* an In dangling bond (backed by two P and one O) with added OH near the interface of Al2O3 on In-terminated InP(001), 0.3 Å into the InP from interface 2, the lower cation-terminated (001) face of InP against Al2O3: HSE (remark: one site in one model; the defect moves or rebonds away from this site; the site was built around H, so may be tight; a lower structure may be missing; the passivant also bonds to other atoms; not checked against measurements) passivation energy with atoms taken from or released to O₂ and H₂ molecules, E_F at mid-gap of InP (negative exothermic) -2.79 eV, passivation energy ΔE_pass with H₂O as precursor and 1/2 H₂ as by-product (negative = exothermic), E_F at midgap of InP -0.17 eV
* Ge dangling bond (backed by two Si and one Ge) with added OH near the interface of SiO2 on relaxed Si0.5Ge0.5(001), d_int = 0.5 Å (in Si₀.₅Ge₀.₅, from interface #2): r²SCAN (remark: one site in one model; the site was built around H, so may be tight; a lower structure may be missing; not checked against measurements) passivation energy with atoms taken from or released to O₂ and H₂ molecules, E_F at mid-gap of Si₀.₅Ge₀.₅ (negative exothermic) -3.00 eV, passivation energy ΔE_pass with H₂O as precursor and 1/2 H₂ as by-product (negative = exothermic), E_F at midgap of Si₀.₅Ge₀.₅ -0.52 eV